compound & system & method & remark & log10 of the equilibrium constant at 25 °C \\
\hline
complexation reaction [ReO$_{3}$(OH)(H$_{2}$O)] + C$_{6}$H$_{8}$O$_{7}$ ⇌ [ReO$_{2}$(C$_{6}$H$_{6}$O$_{7}$)(OH)(H$_{2}$O)] + H$_{2}$O in aqueous medium & ligand, in any protonation state: citrate & r2SCAN-D4/SMD//B3LYP-D4 with 12 explicit outer waters & not checked against measurements, and ωB97M-V/SMD's mean absolute error on binding constants is 2.5 log units; a species may have a lower form & 1.8 \\